First-principles data

According to r2SCAN+D4, (C4H7N)2(Br2) in C2/m has an enthalpy of formation of -0.1 eV per atom.
At the HSE06 hybrid DFT level, Zn(IO3)(OH) in Cc shows a computed E_gap of 5.0 eV.
At the r2SCAN+rVV10 level, VNiCl6 in R-3, No. 148 shows a maximum magnetic moment on an individual atom of 1.54 μ_B and a net magnetization of 0.00 T.
According to HSE06 hybrid DFT, GaInCdS4 in R3m, No. 160 has a computed E_gap of 1.4 eV. In experiments on GaInCdS4 (phase not stated), the band gap is 2.58 eV (single crystal, 20 K, indirect, optical absorption edge).
At the DFT (PBE) level, Fe6SiP in P4/mmm, No. 123 shows an enthalpy of formation of -0.3 eV per atom.
According to DFT (PBE), CrAgP2Se6 in Fdd2, No. 43 has a density ρ of 4.85 g/cc, an E_hull (compound itself excluded from the hull) of 57 meV atom⁻¹ and a cohesion energy of 3.13 eV per atom.
At the HSEsol level, NbCsI4Cl2 in Cm, No. 8 shows a computed E_gap of 1.4 eV.
At the HSEsol level, AgYSe2 in P-3m1, No. 164 shows a mean atomic volume of 23 Å3/atom.
According to r2SCAN meta-GGA, lithium digermanate in Ccc2, No. 37 has a r2SCAN-calculated ε_inf of 2.74.
According to r2SCAN+rVV10, TiNa2Cs2Te4 in C222, No. 21 has an enthalpy of formation of -1.1 eV per atom.
At the r2SCANh level, Be2MgH6 in C2/m, No. 12 shows an enthalpy of formation of -0.1 eV per atom.
According to r2SCAN+rVV10, CaCsSb in P4/nmm, No. 129 has a magnetic moment per atom of 0.0 μ_B/atom.
At the DFT (PBE) level, yttrium dihydride in Cmce, No. 64 shows an enthalpy of formation of -0.6 eV per atom. In experiments on YH2 (Fm-3m), the formation enthalpy is -226 kJ/mol.
According to r2SCAN meta-GGA, LuNi4In in F-43m (element: H) has an avg. E_bind of H inserted into the host of 0.16 eV.
At the r2SCAN+rVV10 level, Ti7Pb6CaO21 in P4mm, No. 99 shows a magnetic moment per atom of 0.0 μ_B/atom.
According to HSE06 hybrid DFT, Na6MgSi8 in Pa-3 has a computed E_gap of 2.3 eV.
According to DFT (PBE), Cr3O5 in C2/c, No. 15 has an enthalpy of formation of -1.9 eV per atom.
At the r2SCAN meta-GGA level, titanium(III) oxyfluoride in C2/m, No. 12 shows an enthalpy of formation of -3.3 eV per atom.
At the r2SCAN meta-GGA level, TlTcKH9 in R3, No. 146 shows a magnetic moment per atom of 0.0 μ_B/atom.
According to r2SCAN meta-GGA, NdMnSbO in P4/nmm has a spin polarisation of the current along its most favourable direction of 0.0 %, a largest altermagnetic band splitting of 0.00 eV and a mean altermagnetic spin-splitting energy ⟨ΔE⟩ of 0.000 eV.
At the r2SCAN+U level, USc2YO6 in Pmc2_1, No. 26 shows a density ρ of 6.72 g/cc and an E_hull (compound itself excluded from the hull) of 35 meV atom⁻¹.
According to r2SCAN meta-GGA, Sr2TeCl2 in P-3m1, No. 164 has a mean atomic volume of 32 Å3/atom.
According to r2SCAN meta-GGA, MgCaLiSiN3 in C2/m, No. 12 has an enthalpy of formation of -1.2 eV per atom.
According to r2SCAN meta-GGA, HgFe2S4 in I-42m has a maximum magnetic moment on an individual atom of 3.42 μ_B, a net magnetization of 0.00 T and an energy change from FM to the most stable non-FM ordering of -480 meV per magnetic atom.